DFT results

## TiV2RuO6 in R3
MACE-MPA-0 (machine-learned potential) results
bulk modulus: 216 GPa

## Ti2V2Si3Pd in Pmmm
PET-OMat-S (machine-learned potential) results
bulk modulus: 156 GPa

## WSi3C4 in P3m1
GFN1-xTB (tight binding) results
remark: doubtful: the cell is unstable against strain in DFT
bulk modulus: 187 GPa

## C15b Be5Au
DFT (PBEsol) results
bulk modulus: 146 GPa

## chalcopyrite lithium selenogallate
DFT (PBEsol) results
bulk modulus: 39 GPa

## Al3PAs2 in P3m1
PBE+D3(BJ) results
bulk modulus: 78 GPa

## ordered Zr0.25Ti0.75Si in Pm
PET-MAD-S 1.6 (machine-learned potential) results
bulk modulus: 135 GPa

## MgTiCo6C2 in P4/mmm
DFT (PBEsol) results
bulk modulus: 240 GPa

## Na2Sr2CS in P-6
SevenNet-l3i5+D3(BJ) (machine-learned potential) results
bulk modulus: 46 GPa

## tsumoite (bismuth monotelluride), fixed SbTe cell
rVV10 results
bulk modulus: 51 GPa

## Mg4Hg2SeSTe4 in C2
PET-OMat-S (machine-learned potential) results
bulk modulus: 38 GPa

## zinc-blende indium(III) antimonide in F-43m
DFT-LDA results
bulk modulus: 46 GPa
experiment: bulk modulus = 47.4 GPa (zincblende)